Simulation summary

When MgVRh2 (Fm-3m, #225) is calculated with DFT (r2SCAN), the c12 is 175.1 GPa, the c44 is 60.01 GPa, the largest on-site spin moment is 0.852 μB, the νH is 0.415, the longitudinal acoustic velocity (polycrystalline average) is 5.233 km/s and the S-wave velocity of the polycrystalline material is 1.998 km/s.
When Ge6SnTe8 (R-3) is calculated with r2SCAN+rVV10, the volume per atom is 30.9 Å^3/atom.